First-principles data

CrNb2Se2S4 (space group Pm) by r2SCAN+rVV10 → N(EF) 0.26 per eV per atom